Compound; Symmetry; Case; Theory; Remark; Result
gaseous ZrF2(OH)⁻; -; singlet, anion of: difluoro(hydroxo)zirconium; ωB97X-D3(BJ); -; "distance between the central Zr atom and a coordinating F atom 1.959 Å; Zr–O interatomic distance 1.990 Å; F-Zr-F bond angle 120 degrees; smallest fluorine–zirconium–oxygen angle 119 degrees; maximum F–Zr–O valence angle 120 degrees"
cubic germanium; Fd-3m; hydrostatic tensile loading; RPBE; -; "mean stress σm in hydrostatic tension at 12% mean normal strain 8.10 GPa; mean stress σm in hydrostatic tension at 14% mean normal strain 8.25 GPa; mean stress σm in hydrostatic tension at 16% mean normal strain 8.27 GPa; mean stress σm in hydrostatic tension at 18% mean normal strain 8.18 GPa; mean stress σm in hydrostatic tension at 20% mean normal strain 8.04 GPa"
TiN (100), bare; -; "reaction Ru(dmbd)(CO)3 → Ru(CO)3* + dmbd* (Ru(dmbd)(CO)3 = tricarbonyl(2,3-dimethylbutadiene)ruthenium) at a full inhibitor layer of ethanol (bound by EtOH → C2H5O* + ½ H2; 6.7 per nm²), less one molecule per cell,, 1.78 nm² supercell"; r2SCAN+rVV10; "not checked against measurements; a structure isn't fully relaxed; from a constrained structure, not a true saddle"; "apparent activation energy relative to the separated reactants 1.79 eV; change in transition-state energy due to the inhibitor (inhibited − uninhibited, most favorable site on each) 2.85 eV"
substrate-free ultrathin HfO2 film (polar orthorhombic Pmn21 parent phase, (110) orientation, 8 cation layers); -; pristine surface, indexed using lattice parameters 3.4, 5.1 and 3.8 Å; r2SCAN+rVV10; not checked against measurements; "surface formation energy (mean of both faces) 1.66 J m-2; energy measured from that of the bulk P21/c monoclinic structure 411.7 meV per cation; E_rel of the parent crystal (reference: bulk monoclinic P21/c) 109.9 meV per cation; absolute value of the vacuum-level discontinuity across the film 0.01 eV"
ScAl7N8; Cm; In on Al's site, an ordered alloy, on the 2a site with 4 N neighbours at a mean 1.91 Å; DFT-r2SCAN; this charge state isn't settled; "closest indium–nitrogen distance, charge state +1 2.09 Å; distance of the In atom from the lattice site, charge +1 0.06 Å"
gas-phase dissociative electron attachment e⁻ + MeN=CH2 → CH2NCH2 + H⁻; -; parent molecule: N-methylmethanimine; CCSD(T)//ωB97X-D3(BJ); not checked against measurements; thermochemical reaction threshold ΔE(0 K) 3.04 eV
alpha-quartz SiO2; P3221; interstitial Fe, net spin 3 μB at charge -1 and 2 μB at charge -2, in a metastable form at charge -2; HISS; such values missed their lab check; energy released on relaxing charge state -1 from the equilibrium geometry of charge state -2 to its own 1.52 eV
gas-phase dissociation NHiPr⁻ → iPr⁻ + NH; -; parent molecule: isopropylaminyl radical; ωB97M-V//ωB97X-D3(BJ); not checked against measurements; dissociation energy D_0 4.30 eV
amorphous indium gallium zinc oxide with an atomic ratio of In:Ga:Zn = 1:3:2; -; "Zn atom (bonded to 5 O; to 4 O without the defect; 3.46 Å from the defect) at an O vacancy (charge +2; the missing O was bonded to 3 Ga; nearest metals Ga at 1.7 Å, Ga at 1.9 Å, Zn at 3.1 Å, Zn at 3.3 Å and Ga at 3.4 Å)"; DFT-r2SCAN; "such values missed their lab check; a learned potential made the glass; includes a lasting rearrangement of the glass"; "zinc-67 quadrupolar coupling C_Q -19.0 MHz; asymmetry parameter of the nuclear quadrupole interaction 0.55"
elementary step HCHO* → CH2* + O* at the Al/Co-terminated (110) surface of CoAl; -; -; optB88-vdW//rev-vdW-DF2; the same calculation in rev-vdW-DF2 missed its lab check; "reaction barrier measured from the adsorbed reactant 0.54 eV; Ea,app (from the gas-phase reactant) -1.10 eV"
wurtzite AlN; P63mc; Pt on Al's site, with the pure elements as reservoirs; rev-vdW-DF2 with HSE06 band edges; not checked against measurements; "defect formation energy at mid-gap 7.80 eV; preferred defect charge q with the electron chemical potential at mid-gap 0.00 e"
amorphous indium gallium zinc oxide with an atomic ratio of In:Ga:Zn = 1:1:2; -; "Zn atom (bonded to 3 O and 1 H; to 4 O without the defect; 1.94 Å from the defect) at an O vacancy holding one H (charge -1; as H on metal; the missing O was bonded to 2 In and 2 Zn; nearest metals Zn at 1.6 Å, In at 1.9 Å, Zn at 2.3 Å, In at 2.8 Å and Zn at 3.5 Å)"; DFT-r2SCAN; "such values missed their lab check; a learned potential made the glass; metals trap two of the electrons, and in HSE06 such forms are almost never as stable as charge +1"; "zinc-67 quadrupolar coupling C_Q 33.0 MHz; asymmetry parameter of the nuclear quadrupole interaction 0.26"